First-principles data

Task: estimate the PBE result for PtAu (P4/nmm) (2 + 2 superlattice).
Answer: density 19.45 g/cm³, mean distance to the nearest neighbour 2.822 Å, lattice constant a 2.853 Å, lattice constant c 8.226 Å, mean distance from Pt to its 12 nearest neighbours 2.844 Å and mean distance from Au to its 12 nearest neighbours 2.899 Å